Simulation summary

At the r²SCAN level, Ti₃CoZn₂ (P4/mmm) shows an average QTAIM atomic volume of Ti of 11.4 Å³, an average QTAIM atomic volume of Co of 17.3 Å³ and an average QTAIM atomic volume of Zn of 18.6 Å³.
According to r²SCAN, Cr2Ru5 (C2/c) has a total magnetic moment per atom of 0.00 μB per atom.